Formula  Space group  Case  Method  Result
SrBi2O4  -  ultrathin sheet, +0.75% biaxial strain in its plane  PET-OMAD-S (machine-learned potential)  strain energy Es 0.393 meV/atom; average in-plane stress (tensile positive) 0.449 N/m
orthorhombic HfSn3O8  C222, no. 21  -2.25% biaxial strain in the (001) plane, other dimensions held  SevenNet-0+D3(BJ) (machine-learned potential)  strain energy Es 14.38 meV/atom; average in-plane normal stress (+ tensile, − compressive) -7.667 GPa
rhombohedral CrFeO3  R32, no. 155  +1.5% biaxial strain in the (11-20) plane  PET-OMat-S (machine-learned potential)  strain energy Es 4.604 meV/atom; average in-plane normal stress (+ tensile, − compressive) 4.639 GPa
cubic perovskite BaTiO3  -  +1% uniaxial strain along [110]  PET-OMAD-S+D3(BJ) (machine-learned potential)  strain energy Es 1.124 meV/atom; applied uniaxial stress (σ > 0 for tension) 2.906 GPa
trigonal GeSi9C2  P3m1, no. 156  +2.25% biaxial strain in the (0001) plane, other dimensions held  PET-MAD-S 1.6 (machine-learned potential)  strain energy Es 11.51 meV/atom; average in-plane normal stress (+ tensile, − compressive) 4.556 GPa
orthorhombic TiSiO4  Cmmm, no. 65  +1.6% biaxial strain in the (001) plane, other dimensions held  SevenNet-0 (machine-learned potential)  strain energy Es 6.928 meV/atom; average in-plane normal stress (+ tensile, − compressive) 7.104 GPa
trigonal MgCdHgSe3  P3m1, no. 156  +0.8% biaxial strain in the (11-20) plane  MACE-MPA-0 (machine-learned potential)  strain energy Es 0.783 meV/atom; average in-plane normal stress (+ tensile, − compressive) 0.533 GPa
V4Zn5  I4/mmm  +1.6% biaxial strain in the (001) plane  MACE-MPA-0 (machine-learned potential)  strain energy Es 2.386 meV/atom; average in-plane normal stress (+ tensile, − compressive) 1.734 GPa
trigonal Sn3N4  P31c, no. 159  +1.2% uniaxial strain along [1-100]  DFT (PBEsol)  strain energy Es 0.949 meV/atom; applied uniaxial stress (σ > 0 for tension) 1.467 GPa
orthorhombic Cd2HgS3  Imm2, no. 44  -2.25% biaxial strain in the (001) plane, other dimensions held  MACE-MPA-0+D3(BJ) (machine-learned potential)  strain energy Es 10.01 meV/atom; average in-plane normal stress (+ tensile, − compressive) -2.937 GPa
monoclinic Si2GeO6  C2, no. 5  -0.8% biaxial strain in the (010) plane  MACE-MPA-0 (machine-learned potential)  strain energy Es 0.644 meV/atom; average in-plane normal stress (+ tensile, − compressive) -0.947 GPa
Ag2InGaS4  I-4  +1.8% shear strain between [001] and [100]  PET-OMAD-S (machine-learned potential)  strain energy Es 0.508 meV/atom; shear stress τ 0.409 GPa
zinc-blende SiGe  F-43m, no. 216  +1.5% biaxial strain in the (001) plane  GFN1-xTB (tight binding)  strain energy Es 3.636 meV/atom; average in-plane normal stress (+ tensile, − compressive) 1.636 GPa
zinc-blende CuBr  -  +2% uniaxial strain along [111], other dimensions held  GFN1-xTB (tight binding)  strain energy Es 2.210 meV/atom; applied uniaxial stress (σ > 0 for tension) 1.439 GPa
tetragonal GaAl4P5  I-4m2, no. 119  +0.5% biaxial strain in the (001) plane  AM05  strain energy Es 0.416 meV/atom; average in-plane normal stress (+ tensile, − compressive) 0.635 GPa
orthorhombic CuTaS3  Pnma, no. 62  +1.5% biaxial strain in the (001) plane  DFT (r2SCAN)  strain energy Es 3.241 meV/atom; average in-plane normal stress (+ tensile, − compressive) 1.734 GPa